| Compound | Space group | System | Theory | Remark | Overall reaction energy per atom removed [eV] |
|---|---|---|---|---|---|
| bulk crystalline TiO2 | I41/amd | etch reaction TiO2(s) + 4 CH3OH(g) → Ti(OCH3)4(g) + 2 H2O(g) | r2SCAN+rVV10 | - | 0.91 |
| HfF4 (100) surface | - | reaction Hf* + 4 F* + TMEDA(g) → Hf vacancy + HfF4(TMEDA)(g) (TMEDA = tetramethylethylenediamine) at a top Hf atom (originally bonded to 6 F), 1.52 nm^2 surface supercell | HSE06-D3(BJ)//r2SCAN+rVV10 | not checked against measurements | 1.30 |
| bulk crystalline ZnF2 | P42/mnm | etch reaction ZnF2(s) + 2 CH3OH(g) → Zn(OCH3)2(g) + 2 HF(g) | rev-vdW-DF2//r2SCAN+rVV10 | only r2SCAN+rVV10 has a lab check's verdict | 2.88 |
| SrF2(111) | - | reaction Sr* + 2 F* + SiH4(g) → Sr vacancy + SrHF(g) + SiH3F(g) at a top Sr atom (originally bonded to 7 F), 1.29 nm² cell | ωB97M-V//r2SCAN+rVV10 | r2SCAN+rVV10 missed its lab check on which materials etch | 7.90 |
| δ-phase ZnCl2(100) | - | reaction Zn* + 2 Cl* + PMe3(g) → Zn vacancy + ZnCl2(PMe3)(g) at a top Zn atom (originally bonded to 4 Cl), 1.82 nm^2 surface supercell | ωB97M-V//r2SCAN+rVV10 | not checked against measurements | 1.49 |
| CuCl2(001) | - | reaction Cu* + 2 Cl* + THF(g) → Cu vacancy + CuCl2(THF)(g) at a top Cu atom (originally bonded to 4 Cl), 1.67 nm² cell | r2SCAN+rVV10 | not checked against measurements; a lower magnetic state may exist | 2.55 |
| α-AlF3(01-12) with one extra AlF3 formula unit | - | reaction Al* + 3 F* + 3 HCl(g) → AlCl3(g) + 3 HF(g) at the added Al atom (originally bonded to 5 F), 1.92 nm^2 surface supercell | HSE06-D3(BJ)//r2SCAN+rVV10 | r2SCAN+rVV10 missed its lab check on which materials etch | 3.66 |
| HfF4(100) slab with one more HfF4 unit | - | reaction Hf* + 4 F* + 2 NH3(g) → HfF4(NH3)2(g) at the added Hf atom (originally bonded to 6 F), 1.52 nm^2 surface supercell | ωB97M-V//r2SCAN+rVV10 | not checked against measurements | 0.14 |
| bulk crystalline YF3 | Pnma | etch reaction YF3(s) + pyridine(g) → YF3(py)(g) (py = pyridine) | RPBE//r2SCAN+rVV10 | only r2SCAN+rVV10 has a lab check's verdict | 1.45 |
| ScF3(100) at its fivefold site | - | reaction Sc* + 3 F* + SiBr4(g) → Sc vacancy + ScF2Br(g) + SiFBr3(g) at a top Sc atom (originally bonded to 5 F), 1.62 nm² cell | RPBE//r2SCAN+rVV10 | r2SCAN+rVV10 missed its lab check on which materials etch; the vacancy's form may be peculiar to r2SCAN+rVV10 | 4.29 |
| InF3 (01-12) surface | - | reaction In* + 3 F* + 2 CH4(g) → In vacancy + InF(CH3)2(g) + 2 HF(g) at a top In atom (originally bonded to 6 F), 1.17 nm^2 surface supercell | ωB97M-V//r2SCAN+rVV10 | r2SCAN+rVV10 missed its lab check on which materials etch | 6.09 |
| CuCl(110) | - | reaction Cu* + Cl* + CH3COOH(g) → Cu vacancy + Cu(CH3COO)(g) + HCl(g) at a top Cu atom (originally bonded to 3 Cl), 1.60 nm² cell | r2SCAN+rVV10 | this method missed its lab check on which materials etch; the whole slab distorted, so it may not be the real surface | 3.97 |
| bulk crystalline AgCl | Fm-3m | etch reaction AgCl(s) + NH3(g) → AgCl(NH3)(g) | ωB97M-V//r2SCAN+rVV10 | only r2SCAN+rVV10 has a lab check's verdict | 1.06 |
| LaF3 (0001) surface | - | reaction La* + 3 F* + pyridine(g) → La vacancy + LaF3(py)(g) (py = pyridine) at a top La atom (originally bonded to 9 F), 1.33 nm^2 surface supercell | RPBE//r2SCAN+rVV10 | not checked against measurements | 2.24 |
| amorphous Al2O3 surface with an F coverage of 7.2 nm⁻² | - | reaction Al* + 3 F* + 2 pyridine(g) → Al vacancy + AlF3(py)2(g) (py = pyridine) at a top Al atom (originally bonded to 2 O and 2 F), 1.11 nm^2 surface supercell | rev-vdW-DF2//r2SCAN+rVV10 | not checked against measurements; one patch of a glass that a learned potential made; the surface is metastable, as it has a lower form | 0.16 |
| amorphous HfO2 surface with an F coverage of 6.7 nm⁻² | - | reaction Hf* + 4 F* + 3 Sn(acac)2(g) → Hf vacancy + HfF(acac)3(g) + 3 SnF(acac)(g) at a top Hf atom (originally bonded to 5 F and 1 O), 1.19 nm^2 surface supercell | HSE06-D3(BJ)//r2SCAN+rVV10 | r2SCAN+rVV10 missed its lab check on which materials etch; one patch of a glass that a learned potential made; the surface is metastable, as it has a lower form | 3.05 |
| (111)-oriented bixbyite Y2O3 with a clean surface | - | reaction Y* + 3 Hacac(g) → Y vacancy holding 3 H + Y(acac)3(g) at a top Y atom (originally bonded to 5 O), 1.94 nm^2 surface supercell | rev-vdW-DF2//r2SCAN+rVV10 | r2SCAN+rVV10 missed its lab check on which materials etch | -1.46 |
| bulk crystalline ZnO | P63mc | etch reaction ZnO(s) + 2 Hacnac(g) → Zn(acnac)2(g) + H2O(g) (acnac = 4-iminopent-2-en-2-olate) | RPBE//r2SCAN+rVV10 | only r2SCAN+rVV10 has a lab check's verdict | 0.00 |
| bulk MgO | Fm-3m | etch reaction MgO(s) + 2 HCl(g) + 2 NH3(g) → MgCl2(NH3)2(g) + H2O(g) | HSE06-D3(BJ)//r2SCAN+rVV10 | only r2SCAN+rVV10 has a lab check's verdict | -0.74 |
| five-coordinate site of GaF3(01-12) | - | reaction Ga* + 3 F* + PMe3(g) → Ga vacancy + GaF3(PMe3)(g) at a top Ga atom (originally bonded to 5 F), 2.01 nm^2 surface supercell | RPBE//r2SCAN+rVV10 | not checked against measurements | 0.90 |
| (-111) surface of β-ZrF4 | - | reaction Zr* + 4 F* + H(Me2amd)(g) → Zr vacancy + ZrF3(Me2amd)(g) + HF(g) (Me2amd = N,N'-dimethylacetamidinate) at a top Zr atom (originally bonded to 6 F), 1.80 nm^2 surface supercell | rev-vdW-DF2//r2SCAN+rVV10 | r2SCAN+rVV10 missed its lab check on which materials etch | 2.36 |
| MgF2 (110) surface | - | reaction Mg* + 2 F* + 2 SiH4(g) → Mg vacancy + MgH2(g) + 2 SiH3F(g) at a top Mg atom (originally bonded to 5 F), 1.58 nm^2 surface supercell | HSE06-D3(BJ)//r2SCAN+rVV10 | r2SCAN+rVV10 missed its lab check on which materials etch | 7.11 |
| bulk In2O3 | Ia-3 | etch reaction 1/2 In2O3(s) + 3 HCl(g) + TMEDA(g) → InCl3(TMEDA)(g) + 1.5 H2O(g) (TMEDA = tetramethylethylenediamine) | r2SCAN+rVV10 | the last uptake includes an O atom's return to its site | -2.09 |
| solid Ru | P63/mmc | etch reaction Ru(s) + 3 Hacac(g) → Ru(acac)3(g) + 1.5 H2(g) | RPBE//r2SCAN+rVV10 | only r2SCAN+rVV10 has a lab check's verdict | 1.62 |
| bulk crystalline CoCl2 | R-3m | etch reaction CoCl2(s) + 2 CH3OH(g) → Co(OCH3)2(g) + 2 HCl(g) | RPBE//r2SCAN+rVV10 | only r2SCAN+rVV10 has a lab check's verdict | 2.16 |
| bulk crystalline HfO2 | P21/c | etch reaction HfO2(s) + 4 CH3OH(g) → Hf(OCH3)4(g) + 2 H2O(g) | RPBE//r2SCAN+rVV10 | only r2SCAN+rVV10 has a lab check's verdict | 0.69 |
| fluorinated β-Ga2O3 (010) surface with an F coverage of 11.6 nm⁻² | - | reaction Ga* + 3 F* + 2 CH4(g) → Ga vacancy + GaF(CH3)2(g) + 2 HF(g) at a top Ga atom (originally bonded to 3 F and 2 O), 1.37 nm^2 surface supercell | HSE06-D3(BJ)//r2SCAN+rVV10 | r2SCAN+rVV10 missed its lab check on which materials etch; the surface is metastable, as it has a lower form | 5.77 |
| MgCl2(10-14) | - | reaction Mg* + 2 Cl* + 2 HNMe2(g) → Mg vacancy + Mg(NMe2)2(g) + 2 HCl(g) at a top Mg atom (originally bonded to 5 Cl), 1.56 nm² cell | HSE06-D3(BJ)//r2SCAN+rVV10 | r2SCAN+rVV10 missed its lab check on which materials etch | 6.78 |
| amorphous AlOF | - | reaction Al* + 3 F* + Hhfac(g) → Al vacancy + AlF2(hfac)(g) + HF(g) at a top Al atom (originally bonded to 4 F and 2 O), rebuilt surface structure, A_cell = 1.39 nm² | ωB97M-V//r2SCAN+rVV10 | r2SCAN+rVV10 missed its lab check on which materials etch; one site of one small amorphous model | 4.47 |
| bulk crystalline SnO2 | P42/mnm | etch reaction SnO2(s) + 4 CH3COOH(g) → Sn(CH3COO)4(g) + 2 H2O(g) | RPBE//r2SCAN+rVV10 | only r2SCAN+rVV10 has a lab check's verdict | -0.13 |
| bulk crystalline LiF | Fm-3m | etch reaction LiF(s) + HNMe2(g) → Li(NMe2)(g) + HF(g) | ωB97M-V//r2SCAN+rVV10 | only r2SCAN+rVV10 has a lab check's verdict | 4.66 |
| NiCl2(10-14) | - | reaction Ni* + 2 Cl* + 2 Htfac(g) → Ni vacancy + Ni(tfac)2(g) + 2 HCl(g) (tfac = trifluoroacetylacetonate) at a top Ni atom (originally bonded to 5 Cl), 1.44 nm² cell | r2SCAN+rVV10 | this method missed its lab check on which materials etch; another spin state is close in energy | 2.65 |